Within r2SCAN+D3(BJ), the (001) surface of Pt12 W1 (space group Im3̄, #204) (thickness t = 11.1 Å) is found to have a work function of 5.46 eV. Within BEEF-vdW, the (101̄1) surface of Ag1 Pt4 (space group R3̄m, #166) (thickness t = 4.8 Å) is found to have a work function of 5.73 eV. Within r2SCAN+rVV10, the (010) surface of Cr3 V4 (space group Cm, #8) (thickness t = 7.2 Å) is found to have a work function of 4.07 eV. Within rMS-RPBEl, a (110) film of Zr2NbAg (about 7 Å thick, with Li for the outermost Ag) is found to have a work function of 3.94 eV. The (001) surface of Au3 Sc1 (space group Pmmn, #59) (thickness t = 5.0 Å) was studied in DFT (PBEsol), where its work function equals 4.67 eV. Within HISS, the (110) surface of Ga1 Pd1 Y2 (space group P4/mmm, #123) (thickness t = 4.9 Å) is found to have a work function of 3.45 eV. Within N12, a (112̄0)-oriented slab of La1 Si3 Ta1 (slab thickness of about 9 Å, indexed in the ordered cell, Si atoms nearest the surface replaced with Sn) is found to have a work function of 3.82 eV. The (112̄0) surface of In1 Ni2 Pd1 Sb1 (space group P3m1, #156) (thickness t = 8.4 Å) was studied in HSE06 hybrid DFT, where its work function equals 4.68 eV. The (100) surface of Ca1 Ge2 Ni1 Si1 (space group I4mm, #107) (thickness t = 6.3 Å) was studied in DFT-LDA, where its work function equals 4.22 eV. Within PBEsol+SOC, the (0001) surface of I3 Np1 (space group P6₃/m, #176) (thickness t = 6.8 Å) (remark: not the ground state; doubtful) is found to have a work function of 4.67 eV. Within r2SCAN+SOC, the (110) surface of Sr2Ca2Mg (space group I4/mmm) (14.7 Å film) is found to have a work function of 2.76 eV. The (001) surface of Co1 Cr1 P2 (space group P2₁/m, #11) (thickness t = 11.6 Å) was studied in HSE03 (remark: doubtful: the cells may be in different spin or electronic states, so their differences needn't come from the stated change), where its work function equals 5.45 eV.